| crystal | case | theory | remark | initial-state oxygen 1s core-electron binding energy minus its mean value in the film without defects [eV] | initial-state O 1s core-level shift (CLS) from the same atom's binding energy in the pristine structure [eV] |
|---|---|---|---|---|---|
| non-crystalline In–Ga–Zn oxide with [In]:[Ga]:[Zn] = 3:2:1 | O atom (bonded to 1 In and 2 Ga; 3.27 Å from the defect) at an O vacancy holding one H (charge -1; as H on metal; the missing O was bonded to 4 In; nearest metals In at 1.9 Å, In at 2.1 Å, In at 2.4 Å, In at 2.9 Å and Ga at 3.5 Å) | DFT (r2SCAN) | not checked against measurements; a learned potential made the glass; it may ionize in a larger cell; metals trap two of the electrons, and in HSE06 such forms are almost never as stable as charge +1; without the cell's charged background, about 0.2 eV higher per unit of positive charge; with the core hole its sign may differ | 0.34 | -0.16 |
| amorphous In-Ga-Zn oxide (In:Ga:Zn = 2:3:1) | O atom (of a hydroxyl; neighbours In at 2.29 Å (which has 6 O), In at 2.38 Å (5 O), In at 2.41 Å (6 O); H at 0.983 Å; 0.98 Å from the defect) at interstitial H (charge -1; as a hydroxyl; nearest metals Ga at 2.3 Å, In at 2.8 Å, In at 2.8 Å, In at 2.9 Å and Ga at 2.9 Å) | DFT (r2SCAN) | not checked against measurements; a learned potential made the glass; metals trap two of the electrons, and in HSE06 such forms are almost never as stable as charge +1; includes a lasting rearrangement of the glass; without the cell's charged background, about 0.2 eV higher per unit of positive charge; with the core hole its sign may differ | 0.35 | 0.04 |